Computed values

- Ti$_8$La$_2$Ca$_5$O$_{24}$ (space group Pm, no. 6): PBE0 volume per atom 11.6 Å³/atom
- InSc$_2$Cu$_3$O$_6$ (space group P6$_3$/mcm, no. 193): r2SCAN volume per atom 13.1 Å³/atom
- RuIr8(NH3)2(AsS)8(S2) (space group P21/c): rev-vdW-DF2 volume per atom 14.3 Å³/atom
- CaTi5O11 (space group Pnma): r2SCAN bulk modulus 178 GPa
- SnZrTe (space group P4/nmm, no. 129): r2SCAN surface energy weighted by Wulff facet area fractions 0.58 J m-2, area fraction of the dominant facet family in the Wulff shape 44 %, flatness of the Wulff construction 1.96, degree of elongation of the equilibrium particle shape 1, Wadell sphericity of the Wulff polyhedron 0.84, ΔE$_f$ (5 nm particle) -0.655 eV/atom
- scheelite-type ZrSiO$_4$: r2SCAN calculated E$_g$ 4.75 eV; vs measured: ZrSiO4 (amorphous): band gap 6.0 eV
- MgLa$_2$TeSe$_3$ (space group Pnma, no. 62), lanthanum-site calcium (CaLa): the study of a defect (r2SCAN, against HSE06's band edges, with one trapped carrier's self-interaction removed) mid-gap defect formation energy in the most favourable chemical-potential limit 0.29 eV
- ReW$_3$C$_4$ (space group Fmm2, no. 42): r2SCAN volume per atom 10.3 Å³/atom
- FeB$_3$ (space group P-6m2, no. 187), dilute solid solution of copper: r2SCAN solution energy of Cu on the B site 2.87 eV, solution energy of Cu on the B site at saturation 2.87 eV, misfit volume of substitutional copper on the boron sublattice 7.4 Å3
- Ni$_3$Fe$_5$ (space group P4/mmm, no. 123): r2SCAN calculated E$_g$ 0.00 eV
- RuHf$_{16}$Zn$_{15}$O$_{48}$ (space group R3, no. 146): HSE06 calculated electronic band gap E$_g$ with SOC included 3.30 eV, density 8.43 g cm⁻³, E$_{compound}$ − E$_{competing}$ phases 80 meV per atom
- Ir$_2$Te$_3$Se$_3$ (100) (space group Pmn2$_1$, no. 31): r2SCAN+rVV10 ionization energy 4.98 eV
- BeSi2CN2 (space group Cm): HSE06 calculated E$_g$ 3.68 eV
- C15 W$_2$Zr (311): r2SCAN electron work function 3.93 eV
- Ti$_5$Tl$_{12}$O$_{16}$ (space group I-43m, no. 217): r2SCAN volume per atom 20.8 Å³/atom
- Chevrel-phase Mo$_6$KS$_8$ (10-11): r2SCAN (remark: on (10−11), next to Mo and S) E$_a$(H$_2$(g) dissociative adsorption, r2SCAN) 0.5 eV, H$_2$ dissociation barrier relative to the adsorbed molecule at the r2SCAN level 0.82 eV, r²SCAN transition state energy for dissociative chemisorption of H$_2$ 0.50 eV, r2SCAN dissociative adsorption energy of H$_2$ (adjacent fragments) 0.44 eV